DFT results

formula & space group & case & functional & remark & result \\
\hline
orthorhombic ZrCoZn & Cmcm & - & r2SCAN & - & average DOS within approximately ±0.2 eV of the Fermi level 0.543 states/eV per atom \\
Os2N & P63/mmc & - & TM & - & average DOS within approximately ±0.2 eV of the Fermi level 0.656 states/eV per atom \\
infinite-layer LaNiO$_2$ & - & biaxially strained by -0.8% in the (001) plane & HSE06 & - & average DOS within approximately ±0.2 eV of the Fermi level 0.068 states/eV per atom; spin polarization around the Fermi energy 65.57 %; maximum spin magnetic moment on a single atom 1.007 μB \\
rhombohedral Pt$_2$Co$_3$ & R$\bar{3}$m & cell parameters taken from Pt$_2$Cu$_3$ & HISS & - & average DOS within approximately ±0.2 eV of the Fermi level 0.282 states/eV per atom; spin polarization around the Fermi energy -18.01 %; maximum spin magnetic moment on a single atom 2.393 μB \\
orthorhombic Zr$_3$WN$_4$ & Pmm2 & - & HSE06 & - & average DOS within approximately ±0.2 eV of the Fermi level 0.285 states/eV per atom \\
C54 TiGe$_2$ & Fddd & - & WC & - & average DOS within approximately ±0.2 eV of the Fermi level 0.368 states/eV per atom \\
monoclinic TiNb$_5$N$_3$ & Cm & - & LDA & - & average DOS within approximately ±0.2 eV of the Fermi level 0.353 states/eV per atom \\
tetragonal YZrIr$_2$Al & I$\bar{4}$m2 & - & LDA (VWN) & - & average DOS within approximately ±0.2 eV of the Fermi level 0.753 states/eV per atom \\
monoclinic Pd$_5$Pb & C2/m & - & r2SCAN & - & average DOS within approximately ±0.2 eV of the Fermi level 0.582 states/eV per atom \\
HfTaAl2 & Cmmm & - & r2SCAN & - & average DOS within approximately ±0.2 eV of the Fermi level 0.520 states/eV per atom; ⟨v$_F$⟩ 5.422 10⁵ m/s; Voigt–Reuss–Hill shear modulus 76.49 GPa; Young's modulus (Voigt–Reuss–Hill average) 194.5 GPa; VRH Poisson's ratio 0.271; aggregate compressional wave velocity V$_P$ 4.980 km s⁻¹ \\
tetragonal CaFe$_2$Si$_2$ & I4/mmm & +2% [100] uniaxial strain & HSE06 & - & average DOS within approximately ±0.2 eV of the Fermi level 0.398 states/eV per atom; spin polarization around the Fermi energy -21.94 %; maximum spin magnetic moment on a single atom 3.057 μB \\
tetragonal YTi$_2$Rh$_3$ & P4/mmm & - & r2SCAN & doubtful & average DOS within approximately ±0.2 eV of the Fermi level 0.593 states/eV per atom \\
Zr2PdAu & Fm-3m & - & PBEsol & - & average DOS within approximately ±0.2 eV of the Fermi level 1.138 states/eV per atom; ⟨v$_F$⟩ 4.073 10⁵ m/s; second-order elastic constant C$_{11}$ 145.3 GPa; second-order elastic constant C$_{12}$ 155.4 GPa; second-order elastic constant C$_{44}$ 32.81 GPa \\
cubic VIr & Pm$\bar{3}$m & - & WC & - & average DOS within approximately ±0.2 eV of the Fermi level 1.583 states/eV per atom; ⟨v$_F$⟩ 3.006 10⁵ m/s; spin polarization around the Fermi energy 34.57 %; maximum spin magnetic moment on a single atom 1.086 μB \\
L12 TiPt$_3$ & Pm$\bar{3}$m & - & optB88-vdW & - & average DOS within approximately ±0.2 eV of the Fermi level 0.479 states/eV per atom; ⟨v$_F$⟩ 2.396 10⁵ m/s \\
beta-WP$_2$ & - & (001) plane strained biaxially by +2%, remaining dimensions unchanged & HSE06 & - & average DOS within approximately ±0.2 eV of the Fermi level 0.151 states/eV per atom; strain energy 18.22 meV/atom; mean in-plane stress (negative in compression) 9.581 GPa \\
YCuIn5 & P4/mmm & - & LDA & - & average DOS within approximately ±0.2 eV of the Fermi level 0.394 states/eV per atom \\
orthorhombic In$_3$RhGa$_2$ & Immm & - & optB86b-vdW & - & average DOS within approximately ±0.2 eV of the Fermi level 0.437 states/eV per atom \\
tetragonal CaLi$_2$AlS$_4$ & I$\bar{4}$2m & - & HSE06 & - & average DOS within approximately ±0.2 eV of the Fermi level 0.654 states/eV per atom \\
TiV3C2 & P3m1 & on the lattice of TiTa3C2 & mBEEF & - & average DOS within approximately ±0.2 eV of the Fermi level 0.620 states/eV per atom; spin polarization around the Fermi energy -22.98 %; maximum spin magnetic moment on a single atom 1.000 μB \\
tetragonal Sc$_2$Te & I4/mmm & biaxially strained by -1.5% in the (001) plane & PBEsol & - & average DOS within approximately ±0.2 eV of the Fermi level 0.868 states/eV per atom; strain energy 4.199 meV/atom; mean in-plane stress (negative in compression) -2.205 GPa \\
cubic MgLa$_2$Al & Fm$\bar{3}$m & - & r2SCAN & - & average DOS within approximately ±0.2 eV of the Fermi level 0.760 states/eV per atom; ⟨v$_F$⟩ 2.596 10⁵ m/s; Voigt–Reuss–Hill shear modulus 26.37 GPa; Young's modulus (Voigt–Reuss–Hill average) 65.37 GPa; second-order elastic constant C$_{11}$ 59.07 GPa; second-order elastic constant C$_{12}$ 33.19 GPa \\
tetragonal CaMnRhP$_2$ & I$\bar{4}$m2 & - & mBEEF & - & average DOS within approximately ±0.2 eV of the Fermi level 0.356 states/eV per atom \\
monoclinic AgAuTe$_2$ & C2/m & - & HISS & doubtful: it relaxed to a cell whose proportions differ from the given one's by over 8% & average DOS within approximately ±0.2 eV of the Fermi level 0.102 states/eV per atom \\